DFT results

- Cr5Te4Se4 (C2/m): r²SCAN (remark: metallic, and in good metals electrons carry most of the heat) bulk over shear modulus 1.92, longitudinal sound speed 3.76 km/s, transverse sound speed 2.09 km/s, mean sound speed 2.32 km/s, Debye temperature 242 K, minimum lattice thermal conductivity 0.54 W/(m K)
- Zr3RhPd2Al3 (P-62m): r²SCAN (remark: metallic, and in good metals electrons carry most of the heat) bulk over shear modulus 3.23, longitudinal sound speed 5.48 km/s, transverse sound speed 2.57 km/s, mean sound speed 2.89 km/s, Debye temperature 331 K, minimum lattice thermal conductivity 0.87 W/(m K)